Simulation summary

With PET-MAD-S 1.6 (machine-learned potential), we obtain for monoclinic Al₂Ga₃As₃Sb₂ (Cm, No. 8) a cell volume per atom of 25.2 A^3/atom.

With SG4, we obtain for LuScMn4C4 (F222) a cell volume per atom of 10.7 A^3/atom.

Calculations on Pb2Sn2S3Te (Amm2) with r2SCAN+rVV10+SOC yield a cell volume per atom of 26.7 A^3/atom.

Calculations on tetragonal Sc₄Ge₂O (I4/mmm, No. 139) with PBEsol yield a cell volume per atom of 17.6 A^3/atom.

Calculations on monoclinic TiGeTe₆ (C2/m, No. 12) with r2SCAN+D3(BJ) yield a cell volume per atom of 29.6 A^3/atom.

With GAM, we obtain for monoclinic Al₁₆WMoTa₂Ti₄ (Pm, No. 6) (remark: doubtful: the cells may differ in a second way, such as a distortion that only some of them made, so their differences needn't come from the stated change) a cell volume per atom of 15.3 A^3/atom.

With HSE06, we obtain for trigonal Zr₂N (P3̄m1, No. 164) a cell volume per atom of 16.3 A^3/atom.

With r²SCAN, we obtain for Sc4TlIn3Se8 (R-3m) a cell volume per atom of 25.7 A^3/atom.

With MACE-MPA-0 (machine-learned potential), we obtain for tetragonal ZrSc₂YSb₂ (I4mm, No. 107) a cell volume per atom of 24.2 A^3/atom.

Calculations on monoclinic Ir₅Zr (P2/m, No. 10) with MACE-MPA-0 (machine-learned potential) yield a cell volume per atom of 15.3 A^3/atom.

With PBEsol, we obtain for hexagonal Pd₃Y₃Si₂Ge (P6̄2m, No. 189) a cell volume per atom of 18.3 A^3/atom.

Calculations on monoclinic InAg₈Au₂ (C2/m, No. 12) with PET-OMat-S (machine-learned potential) yield a cell volume per atom of 18.2 A^3/atom.